Calculated properties

formula, space group, system, theory, result
cubic Na3SbS4, -, -, PBEsol, calculated bandgap 1.8 eV
InGa3Al2N6, P3m1, -, MACE-MPA-0 (machine-learned potential), atomic volume 12 Å3/atom
Cd3S2Se, C2, on the lattice of Hg3S2Se, PBE+D3(BJ), calculated bandgap 0.2 eV
AgScF4, R-3m, on the lattice of NaScF4, r2SCAN, average nearest-neighbor distance ⟨dNN⟩ 2.110 angstrom; average distance from the Ag site to its 8 nearest neighbors 2.437 angstrom